When Ag_Al in ordered Ga0.75Al0.25P (P-43m, cubic) (ordered alloy) is calculated with HSE06 (remark: not converged with the cell's size; less sure for a partly filled d or f shell; a charge may not be stable), the donor level (0/+) above Ev is 0.01 eV and the donor level (0/+) below Ec is 2.27 eV.
We ran harmonic transition-state theory on optB88-vdW//rev-vdW-DF2 on the reaction Zr(CH3)2(Cp)* → Zr(CH3)(Cp)* + CH3* on Al-terminated D023-ZrAl3(110) (remark: the same calculation in rev-vdW-DF2 missed its lab check on barriers) and found that its log10 k_fwd (s⁻¹) at 200 °C is 10.2, its log10 k_fwd (s⁻¹) at 300 °C is 10.7, its log10 k_fwd (s⁻¹) at 400 °C is 11.1 and its base-10 logarithm of the per-site reverse rate constant in s⁻¹ at 300 °C and unit coverages is 6.6.
We ran PW6B95-D3(BJ)//ωB97X-D3(BJ) on an intermediate of the gas-phase ligand exchange MgCp2 + Al(CH3)3 → Mg(CH3)Cp + Al(CH3)2Cp (singlet state, after bond formation but before bond cleavage) (remark: not checked against measurements) and found that its ΔH(298 K) relative to separated reactants is -44.0 kJ mol⁻¹.
When a Si DB (O_3 back-bonds) with added S near the SiO2/Si(110) interface (4.3 Å deep in a-SiO2, measured from interface 2) is calculated with HISS (remark: one site in one model; the site was built around H, so may be tight; a lower structure may be missing; not checked against measurements), the energy released on binding a free S atom, with the defect in charge state 0 both before and after is 3.55 eV, the energy released on binding a free S atom, with the defect in charge state -1 both before and after is 5.01 eV, the binding energy relative to an isolated S atom with the Fermi level at the Si valence band maximum (positive = bound) is 2.47 eV, the energy required to remove S as a free atom with EF at the center of the Si bandgap is 3.17 eV and the dissociation energy to release a free S atom with the Fermi level at the CBM of Si (positive if bound) is 4.02 eV.
When the reaction 1/2 H2(g) → H(surface) on Ru(10-10) surface carrying 17.4 adsorbed hydrogen atoms per nm², with no termination before adsorption (periodic surface cell, 0.92 nm² in area) is calculated with RPBE//r2SCAN+rVV10 (remark: r2SCAN+rVV10 missed its lab check; r2SCAN+rVV10's magnetism here may be an artefact), the average ΔE of reaction over the coverage range from zero to the present coverage is -0.33 eV and the interval-averaged reaction energy (coverage from 13.1/nm² to the current coverage) is -0.17 eV.
When an intermediate of the gas-phase silylation Hf(N(CH3)2)4 + SiH2Cl2 → Hf(N(CH3)2)3(SiHCl2) + HN(CH3)2 (singlet, whose only reacting bonds are the old Hf-N and the new H-N) is calculated with ωB97X-D3(BJ), the entropy difference ΔS vs. free reactants (298 K, 1 bar) is -194.7 J/(mol K), the length of the additional Hf-Cl bond between the two reactants is 2.64 Å, the Mayer bond index of the additional Hf–Cl bond joining the two reactants is 0.47, the length of the additional Hf-H bond between the two reactants is 2.18 Å, the Mayer bond index of the additional Hf–H bond joining the two reactants is 0.24 and the Hirshfeld charge of the first reactant fragment is 0.17 e.
We ran r2SCAN on B trapped at a vacancy of Ta in Ta2N (P-31m) (B next to 5 Ta and 2 N) (remark: rough, from a coarse k-mesh) and found that its V_rel is 0.9 Å³.
When a Ga atom (bonded to 4 O; 3.98 Å from the defect) at an O vacancy with one H 3.7 Å away (charge -1; as H on metal; the missing O was bonded to 2 In and 1 Ga; the metals nearest to the vacant site are In at 2.0 Å, In at 2.0 Å, In at 3.4 Å, In at 3.4 Å and In at 3.5 Å) in amorphous InGaO_x (In/Ga = 3/1) is calculated with LAK on r2SCAN geometries (remark: such values missed their lab check; a learned potential made the glass; metals trap two of the electrons, and in HSE06 such forms are almost never as stable as charge +1), the ⁷¹Ga NMR quadrupolar coupling parameter C_Q is 14.8 MHz.